First-principles data

Crystal	Symmetry	Method	Remark	Result
rhombohedral Au13Na5	R3m, #160	r²SCAN	-	elastic shear modulus 28 GPa; Young's modulus of elasticity 75 GPa
orthorhombic Os8Lu3B6	Fmmm, #69	r²SCAN	-	volume per atom 13.2 Å^3/atom
K4ScCr2F12	I41md	r²SCAN	-	volume per atom 14.9 Å^3/atom
orthorhombic AgRb2F5	F222, #22	r²SCAN	-	calculated density 4.02 g/cm³; cohesive energy of the solid 3.22 eV per atom
trigonal Al3WTa4B	P-31m, #162	GGA-PBE	-	net spin moment 0.00 μB/atom
monoclinic FeCo2Cl7	C2/m, #12	r²SCAN+U	the magnetic order is undecided	net spin moment 0.10 μB/atom
cubic MnZn3Se4	P-43m, #215	r²SCAN+rVV10	-	ΔHf -0.83 eV per atom
orthorhombic Au2Pt4K3	Imma, #74	r²SCAN	-	volume per atom 20.3 Å^3/atom